Calculated properties

1. Si-O bond rupture in the Si(CH2OH)(OH)2-OSiH3 model cluster by water in aqueous solution, representing a low-k film or a silane monolayer, 3 further explicit waters, in pure water, associative path: ωB97M-V/SMD//B3LYP-D4 (remark: this method missed its lab check; in ωB97M-V/SMD it lies below a neighboring minimum, so is no barrier from that side) free energy of TS1 with respect to the isolated reactants at 25 °C (Si–O formation with 2 H transfers) 79.1 kJ/mol, Gibbs free energy ΔG at 25 °C of the second transition state, in which the Si–O bond breaks and H is transferred, referenced to infinitely separated reactants 78.5 kJ/mol